Simulation summary

## wurtzite AlN [P63mc], Sb on N's site, charge +1, spin 1/2, about C3v symmetry
PBEsol on HSE06 geometries results
integrated spin density summed over all Al sites: 0.20 electrons
integrated spin density summed over all N sites: 0.41 electrons
integrated spin density summed over all Sb sites: 0.40 electrons

## α-Al2O3 [R-3c], pair made of a Ca atom occupying an Al lattice site and a Si atom occupying an Al lattice site, Q = +2, S = 1, ~C1
r2SCAN on HSE06 geometries results
integrated spin density summed over all Al sites: -0.03 electrons
integrated spin density summed over all Ca sites: 0.03 electrons
integrated spin density summed over all O sites: 2.00 electrons
integrated spin density summed over all Si sites: 0.00 electrons